r2SCAN predicts that CeAg2O3 (C2/m, no. 12) has a heat of formation of -1.8 eV/atom.
r2SCAN predicts that MgWN2 (P-6m2, no. 187) has a heat of formation of -1.0 eV/atom.
r2SCAN gives Zr5Si3O (P63/mcm) a heat of formation of -1.4 eV/atom.
PBEsol predicts that TaNbC2 (P4/nmm, no. 129) has a heat of formation of -0.7 eV/atom.
r2SCAN gives Mn2HfO6 (P-31m) a heat of formation of -2.6 eV/atom.
r2SCAN gives CuHf4S8 (Pmma, no. 51) a heat of formation of -1.7 eV/atom.
r2SCAN gives LaNbO4 (I41/amd) a heat of formation of -3.3 eV/atom.
PBEsol gives CsLuY2Zr2N6 (P-3m1) a heat of formation of -1.6 eV/atom.
r2SCANh gives CaBe11Se12 (P-31m, no. 162) a heat of formation of -0.5 eV/atom.
r2SCAN+rVV10 predicts that Hg17Te2 (Pm) has a heat of formation of 0.0 eV/atom.
r2SCAN predicts that Gd3LuTi4O14 (C2, no. 5) has a heat of formation of -3.6 eV/atom.
r2SCAN predicts that calcium azide (Fddd, no. 70) has a heat of formation of -0.2 eV/atom. Experiment gives Ca(N3)2 (Fddd) a formation enthalpy of 3.5 kcal/mol (298 K).
r2SCAN+rVV10 gives Bi2AuTe5 (R-3m, no. 166) a heat of formation of -0.1 eV/atom.
r2SCAN+rVV10 gives RuVO2F6 (Amm2, no. 38) a heat of formation of -2.3 eV/atom.
r2SCAN gives Hf2Hg4Zn (P4/mmm, no. 123) a heat of formation of 0.0 eV/atom.
r2SCAN+rVV10 gives Cs2Li7Sb3 (R3m) a heat of formation of -0.7 eV/atom.
r2SCAN+rVV10 predicts that LiGeSi3As4 (C2/m, no. 12) has a heat of formation of -0.2 eV/atom.
r2SCAN gives ZrIr2Zn (C2/m, no. 12) a heat of formation of -0.7 eV/atom.
r2SCAN gives Sr4SnN4 (P-1, no. 2) a heat of formation of -0.7 eV/atom.
r2SCAN predicts that Co2HfSi (Fm-3m, no. 225) has a heat of formation of -0.6 eV/atom.
PBEsol predicts that LiLaPd6B (F-43m) has a heat of formation of -0.6 eV/atom.
r2SCAN predicts that Cd6Zn(SH)S6Cl (Pmn21) has a heat of formation of -0.8 eV/atom.
r2SCAN gives Cu2ZnSnSeS3 (P1, no. 1) a heat of formation of -0.5 eV/atom.
PBEsol predicts that PaNb27V26C54 (P-3m1) has a heat of formation of -0.5 eV/atom.
PBEsol gives In7Zr10N15 (P-3m1, no. 164) a heat of formation of -1.2 eV/atom.
r2SCAN predicts that Pd15Se2 (P4mm, no. 99) has a heat of formation of -0.1 eV/atom.
HSE06 gives BaSr2BiI3 (P4/mmm, no. 123) a heat of formation of -1.7 eV/atom.
r2SCAN+rVV10 gives Mo2Zn2C (P-3m1, no. 164) a heat of formation of 0.0 eV/atom.
r2SCAN+rVV10 predicts that HfNb2Te9 (P21/m, no. 11) has a heat of formation of -0.5 eV/atom.
r2SCAN gives Li3Ti3Ta5Ir8Si8 (R3m, no. 160) a heat of formation of -0.9 eV/atom.
r2SCAN predicts that Rh3CuGa6 (P3m1) has a heat of formation of -0.5 eV/atom.
r2SCAN predicts that Ba4Sr3LaIr4Ta4O24 (P-43m, no. 215) has a heat of formation of -2.6 eV/atom.